Calculated properties

ordinary near-interfacial Si–Si bond in a SiO2-on-Si0.5Ge0.5(001) stack (Si0.5Ge0.5 strained to a∥ = a_Si), 1.6 Å into the Si0.5Ge0.5 from interface 1, total charge 0, reaction: among the atoms of Si-Si + H2O, a step that breaks Si-Si and O-H and forms Si-O, Si-H and Si-O
functional: HISS
remark: one path at one site in one model; not checked against measurements
energy of the initial state with respect to the neutral site plus free H2O: -0.13 eV
final-state energy relative to the isolated neutral site and gas-phase H2O: 0.20 eV

regular Hf-O bond near the interface of orthorhombic Hf0.5Zr0.5O2(100) on amorphous SiO2, 0.2 Å into the orthorhombic Hf0.5Zr0.5O2 from interface 1, total charge 0, reaction: among the atoms of Hf-O + H2O, a step that breaks Hf-O, O-Si and O-H and forms O-H
functional: HISS
remark: one path at one site in one model; not checked against measurements
energy of the initial state with respect to the neutral site plus free H2O: -0.93 eV
final-state energy relative to the isolated neutral site and gas-phase H2O: -0.64 eV

regular Hf–O bond near the interface between amorphous In2O3 and amorphous HfO2 on top of it, 1.5 Å into the amorphous HfO2 from interface 2, total charge 0, reaction: Hf-O + H2O → Hf-OH + H-O
functional: RPBE
remark: one path at one site in one model; the bonds that change differ from those named; not checked against measurements
energy of the initial state with respect to the neutral site plus free H2O: 0.86 eV
ETS − E(site⁰) − E(H2O, gas): 1.41 eV
final-state energy relative to the isolated neutral site and gas-phase H2O: 1.00 eV

regular Hf-O bond near the interface of HfO2/nitrided SiO2 on Si(001), 1.1 Å into the amorphous SiO2 from interface 2, the first interface of SiO2 with HfO2, total charge 0, reaction: Hf-O + H2O → Hf-OH + H-O
functional: r²SCAN+rVV10
remark: one path at one site in one model; not checked against measurements
energy of the initial state with respect to the neutral site plus free H2O: -0.62 eV
ETS − E(site⁰) − E(H2O, gas): 1.46 eV